{"compound": "FeMnNi₂", "space_group": "Pmm2", "method": "HSE06", "density of states within about 0.4 eV of the Fermi level [states/eV per atom]": 0.378, "spin polarisation near the Fermi level [%]": -39.98, "largest spin moment on one atom [μB]": 3.756}
{"compound": "Pd₂RhFe", "space_group": "P4/mmm", "system": "parallel spins", "method": "SCAN+rVV10", "density of states within about 0.4 eV of the Fermi level [states/eV per atom]": 0.684, "spin polarisation near the Fermi level [%]": -12.07, "largest spin moment on one atom [μB]": 3.413}
{"compound": "Co₂MnCrZr₂", "space_group": "Cmcm", "system": "(100)-plane biaxial strain: +1.5%", "method": "HSEsol", "density of states within about 0.4 eV of the Fermi level [states/eV per atom]": 0.368, "spin polarisation near the Fermi level [%]": 8.51, "largest spin moment on one atom [μB]": 3.345}
{"compound": "MnFe3B4", "space_group": "Pmm2", "method": "HISS", "density of states within about 0.4 eV of the Fermi level [states/eV per atom]": 0.205, "spin polarisation near the Fermi level [%]": -10.08, "largest spin moment on one atom [μB]": 3.159}
{"compound": "ordered BaSn₀.₇₅Ge₂.₂₅", "space_group": "Cm", "method": "r2SCAN", "density of states within about 0.4 eV of the Fermi level [states/eV per atom]": 0.386}
{"compound": "Nb5B6", "space_group": "Cmmm", "system": "-0.5% biaxial strain in the (001) plane", "method": "r2SCAN", "density of states within about 0.4 eV of the Fermi level [states/eV per atom]": 0.270, "energy relative to the unstrained cell [meV/atom]": 1.037, "mean in-plane stress, positive in tension [GPa]": -2.999}
{"compound": "W2Pd2AgAu", "space_group": "Imma", "method": "OFR2", "density of states within about 0.4 eV of the Fermi level [states/eV per atom]": 0.466}
{"compound": "V₂NbS₂Se₄", "space_group": "P3m1", "system": "moments aligned ferromagnetically", "method": "HLE17", "density of states within about 0.4 eV of the Fermi level [states/eV per atom]": 0.250, "spin polarisation near the Fermi level [%]": 79.78, "largest spin moment on one atom [μB]": 1.634}
{"compound": "Hf₃C₂Sb", "space_group": "P6₃/mmc", "method": "HSE12s", "density of states within about 0.4 eV of the Fermi level [states/eV per atom]": 0.288}
{"compound": "VAl2Fe", "space_group": "I4/mmm", "method": "r2SCAN", "density of states within about 0.4 eV of the Fermi level [states/eV per atom]": 0.522, "spin polarisation near the Fermi level [%]": 12.70, "largest spin moment on one atom [μB]": 2.260}
{"compound": "In₄NP₂Sb", "space_group": "P3m1", "system": "P3m1 configuration, 10% heteroatomic pairs", "method": "PBEsol", "density of states within about 0.4 eV of the Fermi level [states/eV per atom]": 0.122, "energy relative to the P3m1 order with 40% unlike pairs [meV/atom]": -9.503}
{"compound": "V₂Nb₂Ti₃N₇", "space_group": "R3m", "system": "P = 20 GPa", "method": "PBEsol", "density of states within about 0.4 eV of the Fermi level [states/eV per atom]": 0.521}
{"compound": "GaAlAu₁₀Ca₂", "space_group": "P4̄m2", "method": "LDA", "density of states within about 0.4 eV of the Fermi level [states/eV per atom]": 0.344}
{"compound": "SnNb₃S₅Se₃", "space_group": "P3m1", "method": "r²SCAN+rVV10", "density of states within about 0.4 eV of the Fermi level [states/eV per atom]": 0.488}
{"compound": "Ga₂In₂Au₇", "space_group": "C2/m", "system": "(001)-plane biaxial strain: -1.5%", "method": "PBEsol", "density of states within about 0.4 eV of the Fermi level [states/eV per atom]": 0.302, "mean in-plane stress, positive in tension [GPa]": -1.198}
{"compound": "Y₆O₃N₂", "space_group": "C2/m", "system": "fixed Sc₆O₃N₂ cell", "method": "PBEsol", "density of states within about 0.4 eV of the Fermi level [states/eV per atom]": 0.310}
{"compound": "Pd₇Hf₄Ge₆", "space_group": "Im3̄m", "system": "P = 2.5 GPa", "method": "r2SCAN", "density of states within about 0.4 eV of the Fermi level [states/eV per atom]": 0.616}
{"compound": "Sn₃Cd₂CuO₆", "space_group": "P4mm", "method": "r2SCAN", "density of states within about 0.4 eV of the Fermi level [states/eV per atom]": 0.147}
{"compound": "W₅Te₈", "space_group": "C2/m", "method": "PBEsol", "density of states within about 0.4 eV of the Fermi level [states/eV per atom]": 0.558}
{"compound": "Au₅Cr", "space_group": "C2/m", "method": "PBEsol", "density of states within about 0.4 eV of the Fermi level [states/eV per atom]": 0.440, "largest spin moment on one atom [μB]": 3.332}
{"compound": "NbTe2", "space_group": "P-6m2", "system": "-3% uniaxial strain along [1-100]", "method": "r²SCAN+D3(BJ)-ATM", "density of states within about 0.4 eV of the Fermi level [states/eV per atom]": 0.745}
{"compound": "AlGa₅N₃As₃", "space_group": "P3m1", "method": "BEEF-vdW", "density of states within about 0.4 eV of the Fermi level [states/eV per atom]": 0.110}
{"compound": "MoTiW₂Te₈", "space_group": "Pmm2", "method": "LDA", "density of states within about 0.4 eV of the Fermi level [states/eV per atom]": 0.465}
{"compound": "AuZn5", "space_group": "P21/m", "method": "PBEsol", "density of states within about 0.4 eV of the Fermi level [states/eV per atom]": 0.265}